{"formula": "RuCuAl2", "sg": "Fm-3m", "xc": "DFT-HSE06", "remark": "without LO-TO splitting", "top zone-centre optical mode [cm-1]": 323}
{"formula": "monoclinic Ga4N3P", "sg": "Cm", "xc": "HISS", "V/N [A^3/atom]": 13.1}
{"formula": "trigonal Cd4SSe2Te", "sg": "P3m1", "xc": "DFT (LDA)", "V/N [A^3/atom]": 27.5}
{"formula": "tetragonal ZnSO4", "sg": "I-4", "xc": "DFT (LDA)", "calculated direct gap E_g,dir [eV]": 5.325}
{"formula": "cubic Mg-Au-Cu-Sn compound MgAuCuSn", "sg": "F-43m", "xc": "BEEF-vdW", "electronic DOS in a window of about ±0.2 eV centered on the Fermi energy [states/eV per atom]": 0.319, "avg. Fermi velocity v_F [10⁵ m/s]": 9.452}
{"formula": "hexagonal Mo-Ru-Co compound MoRu3Co2", "sg": "P-6m2", "xc": "DFT-HSE06", "electronic DOS in a window of about ±0.2 eV centered on the Fermi energy [states/eV per atom]": 0.598, "spin polarization around the Fermi energy [%]": -23.78, "largest atomic spin magnetic moment [μB]": 2.373}
{"formula": "monoclinic potassium rubidium indium fluoride (KRb2InF4)", "sg": "Pm", "xc": "DFT (LDA)", "ΔE_f [eV per atom]": -2.58}
{"formula": "cubic molybdenum aluminum silicide (Mo6AlSi)", "sg": "Pm-3", "xc": "DFT-r2SCAN", "calculated band gap E_g [eV]": 0.00}
{"formula": "tetragonal lithium iron fluoride (LiFeF4)", "sg": "I-4", "xc": "DFT-HSE06", "V/N [A^3/atom]": 25.0}
{"formula": "cubic Cr-Ga compound CrGa4", "sg": "Im-3m", "xc": "vdW-DF3-opt1", "V/N [A^3/atom]": 17.4}
{"formula": "monoclinic barium calcium tantalum selenide (Ba2CaTaSe6)", "sg": "C2/m", "xc": "DFT-PBEsol", "Debye temperature Θ_D from the average sound velocity [K]": 192.2}
{"formula": "tetragonal Y-Mo-Al compound Y4MoAl3", "sg": "I4/mmm", "xc": "SCAN", "remark": "doubtful: it includes the strain energy of another functional's geometry", "ΔE_f [eV per atom]": -0.26}
{"formula": "Cd2MgSe2Te", "sg": "P3m1", "xc": "PET-MAD-S 1.6 (machine-learned potential)", "ΔE_f [eV per atom]": -0.88}
{"formula": "orthorhombic VW2CN2", "sg": "Amm2", "case": "on the lattice of NbW2CN2", "xc": "DFT-HSE06", "electronic DOS in a window of about ±0.2 eV centered on the Fermi energy [states/eV per atom]": 0.336}
{"formula": "tetragonal potassium gallium iodide (K4GaI5)", "sg": "I4", "case": "on the lattice of Rb4GaI5", "xc": "RS-DDH+SOC", "calculated band gap E_g [eV]": 5.27}
{"formula": "tetragonal CuGa2AsS2", "sg": "I-4m2", "xc": "PBEsol+D3(BJ)", "G_H [GPa]": 36.50, "Young's modulus E in the Hill approximation [GPa]": 96.08, "elastic tensor component C11 [GPa]": 149.0, "elastic tensor component C12 [GPa]": 42.89, "elastic tensor component C13 [GPa]": 71.09, "elastic tensor component C33 [GPa]": 116.3}
{"formula": "orthorhombic AlB2N3", "sg": "Cmc2_1", "case": "at 12 GPa", "xc": "optB88-vdW", "V/N [A^3/atom]": 7.1}
{"formula": "trigonal Ni-Cu-Ag compound NiCu3Ag2", "sg": "P-3m1", "case": "-1% uniaxial strain along [0001]", "xc": "DFT-r2SCAN", "lattice parameter a [Å]": 2.699, "cell parameter along the c axis [Å]": 12.64, "ρ_calc [g/cm3]": 9.679, "mean nearest-neighbour (NN) spacing [Å]": 2.577, "min. Ag–1NN distance [Å]": 2.699, "longest Ag–neighbour distance in the first coordination sphere [Å]": 2.710}
{"formula": "monoclinic SrCaLa2Pd4As4", "sg": "C2/m", "xc": "DFT-HSE06", "V/N [A^3/atom]": 22.5}
{"formula": "triclinic CdHg5S4Se2", "sg": "P1", "xc": "rVV10", "mean bond length at the Cd site for 2-fold coordination [Å]": 2.608}
{"formula": "tetragonal Sr-Cu-Bi compound SrCuBi", "sg": "I4_1md", "xc": "DFT-r2SCAN", "ΔE_f [eV per atom]": -0.58}
{"formula": "tetragonal Ti-Ta-Co compound Ti4TaCo3", "sg": "P4/mmm", "xc": "rMS-RPBEl", "calculated band gap E_g [eV]": 0.00}
{"formula": "tetragonal calcium iridium manganese silicide (CaIrMnSi2)", "sg": "I-4m2", "xc": "PET-OMat-S (machine-learned potential)", "G_H [GPa]": 67.65, "Young's modulus E in the Hill approximation [GPa]": 169.4, "elastic tensor component C11 [GPa]": 204.8, "elastic tensor component C12 [GPa]": 64.49, "elastic tensor component C13 [GPa]": 78.68, "elastic tensor component C33 [GPa]": 173.4}
{"formula": "monoclinic barium rhodium oxide (Ba3RhO6)", "sg": "C2/m", "xc": "optPBE-vdW", "remark": "not the ground state", "V/N [A^3/atom]": 17.1}
{"formula": "monoclinic Mo-W compound Mo3W5", "sg": "C2", "xc": "SevenNet-l3i5 (machine-learned potential)", "V/N [A^3/atom]": 16.1}
{"formula": "monoclinic MgPbBeSnTe4", "sg": "P2/m", "xc": "PET-MAD-S 1.6 (machine-learned potential)", "G_H [GPa]": 22.12, "Young's modulus E in the Hill approximation [GPa]": 57.30, "ν (Hill average)": 0.295, "longitudinal acoustic velocity (polycrystalline average) [km/s]": 3.432, "isotropic aggregate V_S [km/s]": 1.850, "Debye temperature Θ_D from the average sound velocity [K]": 202.7}
{"formula": "trigonal Mg-Cd-Bi compound MgCd2Bi2", "sg": "P-3m1", "xc": "DFT-HSE06", "calculated band gap E_g [eV]": 0.00}
{"formula": "La6Sb3Se2S", "sg": "C2/m", "xc": "DFT-r2SCAN", "mean bond length at the Se site for 6-fold coordination [Å]": 3.185, "mean bond length at the S site for 6-fold coordination [Å]": 3.117}
{"formula": "rhombohedral indium gallium nitride (InGaN2)", "sg": "R-3m", "case": "+0.8% biaxial strain in the (10-10) plane", "xc": "DFT-PBEsol", "V/N [A^3/atom]": 11.0}
{"formula": "AgAlC4N4", "sg": "P-43m", "xc": "DFT-r2SCAN", "V/N [A^3/atom]": 23.6}
{"formula": "monoclinic sodium lithium zirconium selenide (NaLiZrSe3)", "sg": "C2/m", "case": "+0.8% biaxial strain in the (001) plane", "xc": "DFT-r2SCAN", "V/N [A^3/atom]": 22.7}
{"formula": "tetragonal NaPtPS4", "sg": "I4/mcm", "case": "at 0.5 GPa", "xc": "DFT (LDA)", "V/N [A^3/atom]": 20.7}